Os adatom on Pd(100) / PBEsol (remark: the same calculation in r2SCAN+rVV10 missed its lab check on metal adatoms; the adatom is metastable, as it's lower once it enters or rearranges the surface) / atomic adsorption energy with respect to the isolated atom (negative means binding) -6.411 eV
Zn/β-Mo₂N(001) (single adatom, clean surface) / r2SCAN+rVV10 (remark: this method missed its lab check on metal adatoms; the slab's magnetism may be an artefact) / atomic adsorption energy with respect to the isolated atom (negative means binding) -1.794 eV
single adsorbed tungsten atom on (0001)-oriented titanium strained 1.5% in biaxial tension / PBEsol (remark: the same calculation in r2SCAN+rVV10 missed its lab check on metal adatoms; functionals disagree on its spin) / atomic adsorption energy with respect to the isolated atom (negative means binding) -6.768 eV
a single W adatom on graphene under 1.5% of biaxial tension / PBEsol (remark: the same calculation in r2SCAN+rVV10 missed its lab check on metal adatoms; functionals disagree on its spin) / atomic adsorption energy with respect to the isolated atom (negative means binding) -1.276 eV